DFT results

With r²SCAN, we obtain for In on Nb's site in NbAl3 (space group I4/mmm) a QTAIM atomic charge q(In) of -0.61 e, a magnetic moment on the In atom of 0 μB, a relaxation volume of 10.6 Å^3 and a shortest In-Al interatomic distance of 2.80 Å.
Calculations on the point defect In_{Al} in Ru₂Al₃ (space group I4/mmm) (the lowest of the inequivalent sites) with r²SCAN yield a QTAIM atomic charge q(In) of 0.48 e, a magnetic moment on the In atom of 0 μB, a relaxation volume of 6.9 Å^3, a shortest In-Ru interatomic distance of 2.70 Å and a shortest In-Al interatomic distance of 2.82 Å.